Simulation summary

- FePd3 (Pm-3m), on the lattice of FeCo3: AM05 magnetization M 0.94 μB/atom; vs expt.: unstrained FePd3 (Cu3Au type, Pm-3m): saturation moment per atom 1.1 μB (polycrystal, atomically ordered, extrapolated to 0 K, magnetisation)
- K2SeOF4 (Cmcm, #63): SCAN electron band mass 2.51 m0